r2SCAN ΔSCF on r2SCAN+rVV10 geometries run on bare diamond(100), with symmetric dimers (2×1), Cl atom (in C2H6ClSi; bonded to Si) of reacted SiMe3Cl (split into C2H6ClSi (on C) and CH3 (on C)), adsorbate coverage of 0.99 per nm² (remark: not checked against measurements; other products may be lower) finished: Cl 2p3/2 binding energy shift relative to Cl bonded to Si in gas-phase trimethylchlorosilane = -0.53 eV, initial-state part of the Cl 2p3/2 shift (relative to Cl bonded to Si in gaseous SiMe3Cl) = 1.07 eV, final-state (screening) part of the Cl 2p3/2 shift (relative to Cl bonded to Si in gaseous SiMe3Cl) = -1.60 eV
r2SCAN ΔSCF on r2SCAN+rVV10 geometries run on bare Ge(100) in the p(2×2) buckled-dimer reconstruction, Cl atom (in Cl3Ti; bonded to Ti, and to Ge of the surface) of the adsorbed product of the step TiCl4 → TiCl3* + Cl*, adsorbate coverage of 0.78 per nm² (remark: not checked against measurements; the product may have lower forms) finished: Cl 2p3/2 binding energy minus that of Cl bonded to Ti in gaseous TiCl4 = -2.00 eV, Cl 2p3/2 CLS in the initial-state approximation, relative to Cl bonded to Ti in isolated TiCl4 molecules = 0.14 eV, final-state relaxation contribution to the Cl 2p3/2 chemical shift from chlorine bonded to titanium in the free TiCl4 molecule = -2.14 eV
PBEsol ΔSCF on r2SCAN+rVV10 geometries run on pristine niobium (110) substrate, Cl atom (bonded to 3 Nb of the surface) of the adsorbed product of the step MoCl5 → MoCl4* + Cl*, adsorbate coverage of 0.81 per nm² (remark: not checked against measurements; the product may have lower forms) finished: Cl 2p3/2 binding energy shift relative to Cl bonded to H in gas-phase HCl (work function of the adsorbate-free surface added) = -3.21 eV
r2SCAN ΔSCF on r2SCAN+rVV10 geometries run on fluorinated monoclinic HfO2(001), with 7.6 bridging F per nm², Cl atom (in ClF2; bonded to 2 F, and to O of the surface) of reacted ClF3 (split into ClF2 (on O) and F (on Hf)), coverage 0.95 per nm² (remark: not checked against measurements; one of several forms of this termination; the surface is metastable, as it has a lower form; other products may be lower; less sure, as electrons probably drifted into a level that the hole pulls down) finished: XPS chemical shift of Cl 2p3/2 vs. Cl bonded to 3 F in ClF3(g) = -2.57 eV, Cl 2p3/2 final-state shift (screening part only) vs. Cl bonded to 3 F in ClF3(g) = -2.25 eV
r2SCAN ΔSCF on r2SCAN+rVV10 geometries run on amorphous Si3N4 with surface densities of 4.3 F per nm² and 4.3 NH per nm², Cl atom (bonded to Al; one of 3 alike) of intact adsorbed AlCl3, adsorbate coverage of 0.86 per nm² (remark: not checked against measurements; one small patch, and a learned potential made the glass; the surface is metastable, as it has a lower form) finished: Cl 2p3/2 binding energy minus that of Cl bonded to Al in gaseous AlCl3 = -2.72 eV, Cl 2p3/2 CLS in the initial-state approximation, relative to Cl bonded to Al in isolated AlCl3 molecules = -1.62 eV, final-state relaxation contribution to the Cl 2p3/2 chemical shift from chlorine bonded to aluminum in the free AlCl3 molecule = -1.10 eV
PBEsol ΔSCF on r2SCAN+rVV10 geometries run on hydroxylated wurtzite ZnO(0001), with 5.6 bridging OH per nm², Cl atom (in Cl2HSi; bonded to Si; Cl-Si 2.11 Å) of reacted SiHCl3 (split into Cl2HSi (on O) and Cl (on Zn)), coverage 0.92 per nm² (remark: not checked against measurements; the slab has an unscreened polarization field; other products may be lower) finished: Cl 2p3/2 binding energy minus that of Cl bonded to Si in gaseous SiHCl3 = -3.30 eV
PBEsol ΔSCF on r2SCAN+rVV10 geometries run on clean, dimerized Si0.5Ge0.5(100) with p(2x2) dimer buckling, Cl atom (bonded to Zr; one of 2 alike) of intact adsorbed ZrCl4, adsorbate coverage of 0.82 per nm² (remark: not checked against measurements; one random arrangement of the alloy) finished: Cl 2p3/2 binding energy minus that of Cl bonded to Zr in gaseous ZrCl4 = -2.60 eV
PBEsol ΔSCF on r2SCAN+rVV10 geometries run on α-cristobalite SiO2(101) surface with 4.9 single silanol groups per nm², Cl atom (in ClCrO2; bonded to Cr) of the adsorbed product of the step O-H* + CrO2Cl2 → O-CrO2Cl* + HCl, adsorbate coverage of 0.61 per nm² (remark: not checked against measurements; the product may have lower forms; less sure, as electrons probably drifted into a level that the hole pulls down) finished: Cl 2p3/2 binding energy minus that of Cl bonded to Cr in gaseous CrO2Cl2 = -0.69 eV
RPBE ΔSCF on r2SCAN+rVV10 geometries run on (111) face of TiN with a full O adlayer, one-third H-capped, occupying the positions of the missing next N layer, Cl atom (in Cl5Si2; bonded to Si; one of 5 alike) of the adsorbed product of the step O-H* + Si2Cl6 → O-Si(SiCl3)Cl2* + HCl (SiCl3 = trichlorosilyl), adsorbate coverage of 1.08 per nm² (remark: not checked against measurements; an idealized termination; the product may have lower forms; the hole is probably overscreened in this small cell; a charge-transfer final state, so the main line may lie higher) finished: Cl 2p3/2 binding energy shift relative to Cl bonded to Si in gas-phase Si2Cl6 (work function of the adsorbate-free surface added) = -2.49 eV
r2SCAN ΔSCF on r2SCAN+rVV10 geometries run on pristine tantalum (110) substrate, Cl atom (bonded to 3 Ta of the surface) of the adsorbed product of the step SiH2Cl2 → SiH2Cl* + Cl*, adsorbate coverage of 0.81 per nm² (remark: not checked against measurements; the product may have lower forms) finished: Cl 2p3/2 binding energy shift relative to Cl bonded to Si in gas-phase SiH2Cl2 (work function of the adsorbate-free surface added) = -1.83 eV, Cl 2p3/2 BE shift, initial-state part (adsorbate-free surface WF added, reference: Cl bonded to Si in gas-phase SiH2Cl2) = 1.46 eV, Cl 2p3/2 BE shift due to final-state effects, referenced to Cl bound to Si in SiH2Cl2 vapor (WF of the adsorbate-free surface added to the BE) = -3.29 eV
HSE06 ΔSCF on r2SCAN+rVV10 geometries run on clean Cu2O(111) slab, Cl atom (bonded to Cu of the surface) of reacted SiMe3Cl (split into C3H9Si (on Cu and O) and Cl (on Cu)), adsorbate coverage of 0.81 per nm² (remark: not checked against measurements; another termination may be more stable; the surface is metastable, as it has a lower form; includes a rearrangement of the slab; other products may be lower) finished: Cl 2p3/2 binding energy shift relative to Cl bonded to Si in gas-phase trimethylchlorosilane = -2.25 eV
RPBE ΔSCF on r2SCAN+rVV10 geometries run on (2×2)-O_hcp/Ru(0001) at θ_O = 0.25, Cl atom (bonded to Nb, and to Ru of the surface; one of 2 alike) of intact adsorbed NbCl5, adsorbate coverage of 0.99 per nm² (remark: not checked against measurements) finished: ΔE_B(Cl 2p3/2) + Φ(adsorbate-free surface), relative to the average over 5 Cl bonded to Nb in gaseous NbCl5 = -2.14 eV